| compound | space group | functional | remark | energy of mixing ΔE$_{mix}$ (reference states: CoAl$_{2}$ and NiAl$_{2}$, both in space group Fm-3m) [meV atom⁻¹] |
|---|---|---|---|---|
| CoNi3Al8 | Pm-3m | GGA-PBEsol | doubtful | -2.489 |